First-principles data

## Ni3PtCoFe3 (space group No. 69), Cu on the Ni site (site 1 of 3), 16.7% Cu
PBEsol+DMFT results
largest lasting magnetic moment of any d shell in the paramagnetic regime: 2.360 μB
largest instantaneous d-shell magnetic moment: 2.655 μB

## RhLaSi2 (space group No. 11), neutral antisite Rh on the Si sublattice (3-fold site), 32-atom cell
r2SCAN results
average outward displacement of the defect's nearest neighbors: 0.101 Å
maximum change in position of a host atom: 0.238 Å

## WNb2Hf2C5 (space group No. 160), P on the C site (next to 6 Hf), 1 in 20
r2SCAN results
energy of substitution: 1.32 eV

## RhTi2 (space group No. 139)
r2SCAN results
density of states within about 0.2 eV of the Fermi energy: 0.433 states/eV per atom
Fermi-surface average of v_F: 4.308 10⁵ m/s